Computed values

PET-OMAD-S (machine-learned potential) gives Heusler AlCu2Zr [Fm-3m] a longitudinal wave speed c_L in a polycrystal of 5.077 km/s, an aggregate shear-wave velocity V_S of 2.363 km/s and a θ_D from elastic constants of 323.6 K.